Calculated properties

Task: estimate the r2SCAN+D4 result for claudetite I (arsenic trioxide).
Answer: density 4.23 g/cm³ and energy above competing phases -124 meV/atom
In experiments on it, the density is 4020 kg/m³ (monoclinic (claudetite II)).

Q: What does GGA-PBE give for CoB [Cmcm]?
A: The energy of formation is -0.38 eV per atom.